Computed values

PBEsol gives a Zr atom occupying a Ca lattice site in monoclinic CaWO4 [#15] (1 out of 4) (remark: doubtful: it relaxed to a cell whose proportions differ from the given one's by over 8%) an energy of substitution of 2.0 eV.

PET-OMat-S (machine-learned potential) gives Se substituting for Te in Rb2Cu2HfTe4 [C222] (1 in 16) an energy of substitution of -0.5 eV.

MS1 predicts that a Cd atom occupying a Pd lattice site in orthorhombic ZrPdSi [#62] (1 out of 8) (remark: doubtful: it includes the strain energy of another functional's geometry) has an energy of substitution of 2.5 eV.

PBEsol predicts that a Sb atom occupying a Ge lattice site in tetragonal YTaGe [#129] (1 out of 8) has an energy of substitution of 0.2 eV.

r²SCAN predicts that an In atom occupying a Cu lattice site (site 1 of 2) in tetragonal Cu2ZnGeTe4 [#82] (1 out of 10) has an energy of substitution of 0.6 eV.

r²SCAN predicts that Mg substituting for Mn in AgMnSe2 [R3m] (1 in 7) (remark: not the ground state) has an energy of substitution of -0.7 eV.

HSE06 gives Ca substituting for Y (site 1 of 2) in LaY2Sc3O9 [P1] (1 in 4) (remark: doubtful: it includes the strain energy of another functional's geometry) an energy of substitution of 4.1 eV.

r²SCAN+SOC gives a Ga atom occupying an Al lattice site (site 1 of 3) in tetragonal AgAl5 [#123] (1 out of 20) an energy of substitution of 0.2 eV.

PET-MAD-S 1.6 (machine-learned potential) predicts that La substituting for Ca in Ca2Pt3CuGa4 [P-4m2] (1 in 8) has an energy of substitution of -0.6 eV.

N12 gives Sb substituting for Te (site 2 of 4) in AuGa5Te8 [C2] (1 in 16) an energy of substitution of 0.9 eV.

r²SCAN predicts that Bi substituting for Mo (site 3 of 3) in TaMo3Se8 [Pm] (1 in 6) (remark: doubtful: it includes the strain energy of another functional's geometry) has an energy of substitution of 4.0 eV.

r²SCAN predicts that a Zn atom occupying a Ga lattice site in tetragonal Ga2SiS [#122] (1 out of 20) has an energy of substitution of 0.8 eV.

MS0 predicts that a Hf atom occupying a Ta lattice site (14-fold site) in orthorhombic Ta5Al3 [#69] (1 out of 20) (remark: doubtful: it includes the strain energy of another functional's geometry) has an energy of substitution of 0.2 eV.

LDA predicts that a Bi atom occupying a Cr lattice site in 2H-CrS2 (1 out of 8) (remark: doubtful: it includes the strain energy of another functional's geometry) has an energy of substitution of 7.4 eV.

PBEsol gives Fe substituting for Zn in Ag2ZnI4 [Pmn21] (1 in 4) an energy of substitution of 1.7 eV.

r²SCAN predicts that In substituting for Zn (site 4 of 5) in MgZn5S4Se2 [Cm] (1 in 10) has an energy of substitution of 1.9 eV.

PBEsol predicts that Au substituting for Ag in ScPd9Ag2 [P4/mmm] (1 in 8) has an energy of substitution of -0.2 eV.

r²SCAN+rVV10 predicts that a Sn atom occupying a Ga lattice site (next to 8 Ga and 4 Hf) in tetragonal HfZrGa6 [#123] (1 out of 24) (remark: doubtful) has an energy of substitution of 1.1 eV.

HSE06 gives an O atom occupying a B lattice site in orthorhombic FeNiB [#62] (1 out of 8) an energy of substitution of 0.4 eV.

PBEsol gives an Er atom occupying a Ta lattice site in monoclinic TaTe4 [#15] (1 out of 6) (remark: doubtful) an energy of substitution of -1.9 eV.

r²SCAN gives a Ge atom occupying a Si lattice site (6-fold site) in rhombohedral TiCoSi4 [#166] (1 out of 16) an energy of substitution of 0.6 eV.

SevenNet-0 (machine-learned potential) gives a C atom occupying an O lattice site (next to 4 Ca) in cubic pyrochlore Ca2Ta2O7 (1 out of 28) an energy of substitution of 8.3 eV.

SevenNet-l3i5+D3(BJ) (machine-learned potential) predicts that an In atom occupying a Zn lattice site in monoclinic Rb4CdZnSn2 [#12] (1 out of 4) has an energy of substitution of -0.3 eV.

HSE06 gives an Ir atom occupying a Ge lattice site in tetragonal Zr3GeO8 [#121] (1 out of 4) an energy of substitution of 5.3 eV.